Simulation summary

trigonal CsRbCeF6 (P-31c, no. 163); r2SCAN shifted to the HSE06 gap; zero-frequency electronic refractive index: 1.43; optical permittivity ε_opt: 2.05; n(589 nm): 1.44; long-wavelength refractive-index anisotropy: 0.025; birefringence Δn at 589 nm: 0.026; constringence: 52
orthorhombic Y4AsSe3 (Cmmm, no. 65); r2SCAN; Fermi-level DOS projected onto Y 4d orbitals (per eV per Y atom): 0.71; Fermi-level DOS projected onto As 4s orbitals (per eV per As atom): 0.005; Fermi-level DOS projected onto As 4p orbitals (per eV per As atom): 0.062; Fermi-level DOS projected onto Se 4p orbitals (per eV per Se atom): 0.073
monoclinic Tb4N2Se3 (C2/m, no. 12); HSE06 (remark: 4f levels left out); calculated VBM–CBM gap: 2.17 eV
tetragonal SrIr2Sn2 (P4/nmm, no. 129); HSE06; calculated VBM–CBM gap: 0.00 eV
monoclinic La8Sn2Ge (C2/m, no. 12); r2SCAN; density of electronic states at ε_F: 1.04 per eV per atom
Mg2Ir2Al (P4/mbm); r2SCAN; mean Bader atomic volume of magnesium: 5.9 Å^3; mean Bader atomic volume of iridium: 32.3 Å^3; mean Bader atomic volume of aluminum: 7.2 Å^3
monoclinic KLi3Fe(C2O4)3 (C2/c, no. 15); r2SCAN+U; opposite-spin valence band edge below the VBM: 1.10 eV; energy of the other spin channel's band edge above the conduction band minimum: 0.02 eV
Rh4IrCu (C2/m); r2SCAN; calculated VBM–CBM gap: 0.00 eV